DFT results

Task: estimate the r²SCAN result for the (310) surface of A15 Nb3Si in Pm-3n.
Answer: γ_surf 2.3 J m-2

Q: What does r²SCAN give for the (30-2) surface of Ti7Ta8PtC16 in P-1?
A: The work function φ is 3.9 eV.